Computed values

When butanethiol adsorbed on bare Rh(111) (0.99 nm² cell) is calculated with rev-vdW-DF2//r2SCAN+rVV10 (remark: this method missed its lab check on desorption; its electronic state is in doubt; r2SCAN+rVV10's magnetism here may be an artefact), the ΔE_ads for the molecularly adsorbed state (negative = stable) is -1.65 eV. When (diisopropylamino)silane adsorbed on a full inhibitor layer of aniline (bound by aniline → C6H6N* + ½ H2; 1.9 per nm²), less one molecule per cell, on Ru(0001) (clean surface) (simulation cell cross-section 1.57 nm²) is calculated with rev-vdW-DF2//r2SCAN+rVV10 (remark: not checked against measurements), the ΔE_ads for the molecularly adsorbed state (negative = stable) is -3.27 eV. We ran rev-vdW-DF2//r2SCAN+rVV10 on bis(ethylcyclopentadienyl)ruthenium adsorbed on a full inhibitor layer of butylphosphonic acid (bound by BuPO3H2 → PC4H10O3* + ½ H2; 5.4 per nm²) on W(110) (clean surface) (simulation cell cross-section 1.48 nm²) (remark: not checked against measurements) and found that its ΔE_ads for the molecularly adsorbed state (negative = stable) is -0.49 eV. We ran HSE06-D3(BJ)//r2SCAN+rVV10 on bis(ethylbenzene)molybdenum adsorbed on a full inhibitor layer of acetic acid (bound by AcOH + OH* → C2H3O2* + H2O; 5.4 per nm²) on amorphous Al2O3 with 7.2 OH/nm² (simulation cell cross-section 1.11 nm²) (remark: not checked against measurements; one patch of a glass that a learned potential made; the reference layer relaxed to a lower form; the slab has a lower form) and found that its ΔE_ads for the molecularly adsorbed state (negative = stable) is -0.79 eV. When H2O adsorbed on a full inhibitor layer of acetic acid (bound by AcOH + OH* → C2H3O2* + H2O; 5.6 per nm²) on Cu2O(100) with 5.6 bridging OH/nm² (model of native copper oxide) (simulation cell cross-section 1.43 nm²) is calculated with HSE06-D3(BJ)//r2SCAN+rVV10 (remark: r2SCAN+rVV10 missed its lab check on layers' densities and losses; the reference surface relaxed to a lower form), the ΔE_ads for the molecularly adsorbed state (negative = stable) is -0.28 eV. We ran HSE06-D3(BJ)//r2SCAN+rVV10 on (dimethylamino)trimethylsilane adsorbed on a-HfO2 with 6.7 F/nm² (simulation cell cross-section 1.19 nm²) (remark: not checked against measurements; one patch of a glass that a learned potential made; the slab has a lower form) and found that its ΔE_ads for the molecularly adsorbed state (negative = stable) is -1.66 eV. We ran r2SCAN+rVV10 on Mo(CO)6 adsorbed on amorphous TiO2 with 4.1 OH/nm² (simulation cell cross-section 1.46 nm²) (remark: not checked against measurements; one patch of a glass that a learned potential made) and found that its ΔE_ads for the molecularly adsorbed state (negative = stable) is -0.71 eV. When butyl(dimethylamino)dimethylsilane adsorbed on bare (100) face of TiN (simulation cell cross-section 1.16 nm²) is calculated with rev-vdW-DF2//r2SCAN+rVV10 (remark: not checked against measurements; crowded by its periodic images), the ΔE_ads for the molecularly adsorbed state (negative = stable) is -1.24 eV. We ran ωB97M-V//r2SCAN+rVV10 on H2 adsorbed on OH-terminated a-SiO2 (4.1 groups/nm²) following O–H* + Ru(tmm)(CO)3(g) → O–Ru(CO)3(tmm·H)* (simulation cell cross-section 1.45 nm²) (remark: not checked against measurements; one patch of a glass that a learned potential made; the slab has a lower form) and found that its ΔE_ads for the molecularly adsorbed state (negative = stable) is -0.11 eV. When RuO4 adsorbed on a full inhibitor layer of CF3COOH (bound by CF3COOH → C2O2F3* + ½ H2; 6.1 per nm²), less one molecule per cell, on Cu(111) (clean surface) (simulation cell cross-section 1.48 nm²) is calculated with optB88-vdW//r2SCAN+rVV10 (remark: not checked against measurements; the inhibitors move aside, over an unknown barrier), the ΔE_ads for the molecularly adsorbed state (negative = stable) is -2.61 eV. When tetrakis(dimethylamido)hafnium adsorbed on a full inhibitor layer of bis(dimethylamino)dimethylsilane (bound by SiMe2(NMe2)2 → SiC6H17N2* + ½ H2; 2.0 per nm²), less one molecule per cell, on Mo(110) (clean surface) (simulation cell cross-section 1.54 nm²) is calculated with r2SCAN+rVV10 (remark: not checked against measurements; the inhibitors move aside, over an unknown barrier), the ΔE_ads for the molecularly adsorbed state (negative = stable) is -1.43 eV. When MoCl5 adsorbed on a full inhibitor layer of acetylacetone (enol) (bound by Hacac + OH* → C5H7O2* + H2O; 2.8 per nm²) on wurtzite CoO(0001) with 5.7 bridging OH per nm² (a model of cobalt's native oxide) (1.40 nm² cell) is calculated with r2SCAN+rVV10 (remark: not checked against measurements; a surface atom is drawn up, over an unknown barrier; includes a rearrangement of the surface), the ΔE_ads for the molecularly adsorbed state (negative = stable) is -3.40 eV. When tricarbonyl(trimethylenemethane)ruthenium adsorbed on a full inhibitor layer of (dimethylamino)trimethylsilane (bound by SiMe3(NMe2) + H* → SiC3H9* + C2H7N; 3.0 per nm²), less one molecule per cell, on hydroxylated monoclinic ZrO2(-111), with 4.5 bridging OH per nm² (1.33 nm² cell) is calculated with rev-vdW-DF2//r2SCAN+rVV10 (remark: not checked against measurements), the ΔE_ads for the molecularly adsorbed state (negative = stable) is -0.67 eV. When tricarbonyl(trimethylenemethane)ruthenium adsorbed on a full inhibitor layer of (dimethylamino)trimethylsilane (bound by SiMe3(NMe2) → SiC5H14N* + ½ H2; 2.0 per nm²), less one molecule per cell, on bare Co(0001) (1.47 nm² cell) is calculated with optB88-vdW//r2SCAN+rVV10 (remark: not checked against measurements), the ΔE_ads for the molecularly adsorbed state (negative = stable) is -2.83 eV. When bis(ethylcyclopentadienyl)ruthenium adsorbed on 4H-SiC(0001), with one OH on each top Si atom (0.98 nm² cell) is calculated with HSE06-D3(BJ)//r2SCAN+rVV10 (remark: not checked against measurements; on the hexagonally stacked one of this polytype's two terraces), the ΔE_ads for the molecularly adsorbed state (negative = stable) is -0.84 eV. We ran r2SCAN+rVV10 on HfCl4 adsorbed on a full inhibitor layer of aniline (bound by aniline → aniline*; 1.8 per nm²) on Pt(111) (clean surface) (simulation cell cross-section 1.67 nm²) (remark: not checked against measurements; it binds more strongly between the inhibitors) and found that its ΔE_ads for the molecularly adsorbed state (negative = stable) is -1.30 eV. When tricarbonyl(trimethylenemethane)ruthenium adsorbed on a full inhibitor layer of trichloro(propyl)silane (bound by Si(nPr)Cl3 + H* → SiC3H7Cl2* + HCl; 2.6 per nm²) on amorphous Si3N4 with 4.3 NH2 and 4.3 NH per nm² (1.16 nm² cell) is calculated with r2SCAN+rVV10 (remark: not checked against measurements; one patch of a glass that a learned potential made; the slab has a lower form), the ΔE_ads for the molecularly adsorbed state (negative = stable) is -0.62 eV.